Calculated properties

crystal; space group; case; functional; remark; result
freestanding monolayer h-BN with Ge substituted at the B site; -; -; hybrid DFT (HSE06); "depends on the cell's size; not checked against measurements"; formation energy when neutral (from diamond-structure Ge and α-B) 4.87 eV
zinc-blende CdS; F-43m; Mo_i defect; r²SCAN with HSE06 band edges; "a lower state may be missing; an unsure finite-size correction"; "ZPL (h⁺ capture at q = +2) 1.09 eV; structural relaxation energy after a defect of charge +2 captures a hole 0.98 eV; average vibrational quantum for hole capture by a center of charge +2 17 meV; Huang–Rhys factor S (lower bound, hole capture, q = +2) 55.9; classical barrier ΔEb for non-radiative hole capture in the +2 charge state 0.00 eV"
gaseous Mo(O2CH)3⁻; -; anion of: tris(formato)molybdenum; ωB97M-V//ωB97X-D3(BJ); -; ground-state multiplicity 5
the gas-phase reaction SnBr4 + H2S → SnBr3(SH) + HBr; -; -; transition-state theory on ωB97M(2)//PBE0-D3(BJ); "not checked against measurements; the barrier from the reactants' complex may be much higher"; "decadic logarithm of the rate per molecule (s⁻¹) at T = 200 °C with 100 Pa of the co-reactant -7.5; decadic logarithm of the rate per molecule (s⁻¹) at T = 300 °C with 100 Pa of the co-reactant -5.6; decadic logarithm of the rate per molecule (s⁻¹) at T = 400 °C with 100 Pa of the co-reactant -4.2"